Computed values

Zr₂TiGeO₈ (space group Pmmm, orthorhombic) by r2SCAN meta-GGA => mean distance from Ti to its 6 nearest neighbours 2.007 Å
BaRh2Ga (space group R-3m) by rev-vdW-DF2 => formation energy -0.43 eV per atom
Al₄SnO₈ (space group C2/m, monoclinic) by MS0 => hole mass (harmonic mean over directions) 4.064 m_e
In5As2Sb3 (space group I-4m2) by DFT (PBEsol) => bulk modulus 47 GPa
ZrFeRhGa (space group F4̄3m, cubic) by PET-OMAD-S (machine-learned potential) (remark: without LO-TO splitting) => highest zone-center phonon frequency 224 cm⁻¹
CrMo3Ru2 (space group R-3m) by AM05 (remark: doubtful) => density of states within about 0.2 eV of the Fermi level 0.705 states/eV per atom
CN (space group Pnnm), +0.5% uniaxial strain along [010] by r2SCAN meta-GGA => lowest optical phonon at the zone centre (negative if imaginary) 299.7 cm⁻¹
B₂NP (space group Pmc2₁, orthorhombic) by PET-MAD-S 1.6+D3(BJ) (machine-learned potential) => volume 8.6 Å³ per atom
SrCuH₄ (space group I4/mcm, tetragonal) by DFT-LDA (remark: doubtful: it includes the strain energy of another functional's geometry) => formation energy -0.17 eV per atom
Ti₂RhNi (space group P4/mmm, tetragonal) by PET-OMat-S (machine-learned potential) (remark: without LO-TO splitting) => highest zone-center phonon frequency 287 cm⁻¹
GaAl2P3 (space group I-4m2), at 1 GPa by HSE06 hybrid DFT => calculated smallest direct gap 2.618 eV
Bi₂Sb₄O₈Te (space group P1̄, triclinic) by r²SCAN+D4 => hole mass (harmonic mean over directions) 0.748 m_e
InScO₂ (space group C2/m, monoclinic) by r2SCAN meta-GGA => volume 15.3 Å³ per atom
Zr4PtGa (space group I422) by HSE06 hybrid DFT => density of states within about 0.2 eV of the Fermi level 0.784 states/eV per atom
MgSiO3 (space group Ibam) by optB86b-vdW+U => mean electron effective mass 0.50 electron masses
LiTiIrSi (space group F4̄3m, cubic) by r²SCAN+D3(BJ)-ATM => volume 13.1 Å³ per atom
LaAl₃ (space group R3̄m, rhombohedral) by vdW-DF2 => volume 22.4 Å³ per atom
SrCdH2O2F2 (space group Pm) by r2SCAN meta-GGA => formation energy -2.22 eV per atom
Sc₂SeO (space group R3̄m, rhombohedral) by DFT (PBEsol) => elastic Debye temperature 529.1 K
ordered GaP₀.₈Sb₀.₂ (space group R3m, rhombohedral) by HSE06 hybrid DFT => formation energy -0.41 eV per atom
MoTaCN (space group P31m) by LAK => volume 11.6 Å³ per atom
GaBNP (space group Pmc2₁, orthorhombic) by DFT (PBEsol) => formation energy -0.37 eV per atom
ZrPdAg (space group I4mm, tetragonal) by HSE06 hybrid DFT (remark: doubtful: it includes the strain energy of another functional's geometry) => formation energy -0.55 eV per atom
LaLuAg₂Cu₂Zn₆ (space group Imm2, orthorhombic), -0.8% biaxial strain in the (010) plane by r2SCAN meta-GGA => lowest optical phonon at the zone centre (negative if imaginary) 53.91 cm⁻¹